Calculations on the delta-H4NBr(1 1 0) surface (8.4 Å film) with r²SCAN yield a distance between the film's outermost nuclei of 7.151 Å and a shortest distance between two atoms of 1.018 Å.

Calculations on the ordered ZnS0.8Te0.2(1 0 0) surface (No. 119) (3.9 Å film) with GGA-PBEsol (remark: doubtful: the cells may differ in a second way, such as a distortion that only some of them made, so their differences needn't come from the stated change) yield a distance between the film's outermost nuclei of 6.095 Å.

With GGA-PBEsol, we obtain for the bcc iron(1 1 1) surface (4.0 Å film) a distance between the film's outermost nuclei of 3.041 Å.

Calculations on the (0 1 0) face of diaspore (HAlO2) (7.1 Å film) with GGA-PBEsol yield a distance between the film's outermost nuclei of 6.191 Å and a shortest distance between two atoms of 1.028 Å.

With GGA-PBEsol, we obtain for the rock-salt nickel hydride(0 0 1) surface (7.3 Å film) a distance between the film's outermost nuclei of 5.857 Å and a shortest distance between two atoms of 1.764 Å.

Calculations on the Sr2MgH6(10-10) surface (No. 164) (14.1 Å film) with GGA-PBEsol yield a distance between the film's outermost nuclei of 12.77 Å and a shortest distance between two atoms of 1.891 Å.

With GGA-PBE, we obtain for the (110) surface of Rb2KScH6 (Fm-3m) (6.5 Å film) a distance between the film's outermost nuclei of 4.981 Å and a shortest distance between two atoms of 1.946 Å.

With r²SCAN, we obtain for the Cs3HF2(0 0 1) surface (No. 71) (19.2 Å film) a distance between the film's outermost nuclei of 17.38 Å and a shortest distance between two atoms of 2.883 Å.

With GGA-PBEsol, we obtain for the (110) surface of SiGeO4 (C2221) (15.0 Å film) a distance between the film's outermost nuclei of 13.83 Å and a shortest distance between two atoms of 1.613 Å.

Calculations on the NaHFCl(11-20) surface (No. 160) (8.1 Å film) with GGA-PBE yield a distance between the film's outermost nuclei of 6.997 Å and a shortest distance between two atoms of 1.014 Å.

With GGA-PBE, we obtain for the (11-20) surface of Li2TaNbO6 (R-3) (5.2 Å film) a distance between the film's outermost nuclei of 4.777 Å.

With GGA-PBEsol, we obtain for the (110) surface of Ca3SnH2 (Cmcm) (6.9 Å film) a distance between the film's outermost nuclei of 5.725 Å and a shortest distance between two atoms of 2.200 Å.